compound, space group, system, method, remark, bulk elastic modulus [GPa]
hexagonal La₃RuGa₂Zn₃, "P-62m, hexagonal", -, PET-OMat-S (machine-learned potential), -, 53
monoclinic LaHO₂, "P2₁/m, monoclinic", -, PBEsol, -, 92
trigonal Ba₂CaS₃, "P-3m1, trigonal", -, vdW-DF-cx, -, 50
Ba2AlNbO6, Fm-3m, -, r2SCAN, -, 176
tetragonal HfMn₂P₂, "I4/mmm, tetragonal", -, SevenNet-l3i5 (machine-learned potential), doubtful: it relaxed to a cell whose proportions differ from the given one's by over 8%, 222
monoclinic Rb₂PbHfSe₄, "P2/m, monoclinic", -, PBEsol, -, 38
monoclinic Fe₄Pt₃Pd₂, "C2/m, monoclinic", -, SevenNet-0 (machine-learned potential), -, 175
orthorhombic Y₈C₂BiPb₃, "Amm2, orthorhombic", -, PET-OMat-S (machine-learned potential), -, 64
monoclinic Mg₃Sn₂Se₂Te₃, "C2/m, monoclinic", -, PBEsol, -, 50
rhombohedral Al₂SiSe, "R-3m, rhombohedral", -, MACE-MPA-0 (machine-learned potential), -, 78
Rh5Co, P-3m1, -, MACE-MPA-0 (machine-learned potential), -, 269
cubic Y₄Ir₇Ge₆, "Im-3m, cubic", -, PET-OMAD-S (machine-learned potential), -, 168
orthorhombic Pd₃CoPtNi₇, "Pmm2, orthorhombic", -, PET-OMat-S (machine-learned potential), -, 185
Ba2HfOS3, Immm, -, r2SCAN, -, 75
orthorhombic molybdenum tetraboride, "Immm, orthorhombic", -, HSE06, -, 300
hexagonal U₂Hf, "P6/mmm, hexagonal", -, LDA+SOC, -, 136
cubic Co₇Cu, "Fm-3m, cubic", -, EAM (force field), -, 172
trigonal PtAl₅, "P-3m1, trigonal", keeping the NiAl₅ lattice, r2SCAN, -, 152
orthorhombic Bi₂S₂Te, "Immm, orthorhombic", -, PBEsol, -, 39
tetragonal MgAu₂CoC, "P4/mmm, tetragonal", -, PBEsol, -, 151
monoclinic ZnAl₂HfN₄, "Pm, monoclinic", -, MACE-MPA-0+D3(BJ) (machine-learned potential), -, 173
Mg2Hf7O16, R-3, -, SevenNet-0 (machine-learned potential), -, 173
cubic Sc₂GeSe₄, "Fd-3m, cubic", -, PBEsol, -, 55
trigonal SrTlO₆I, "P312, trigonal", -, optB88-vdW, -, 77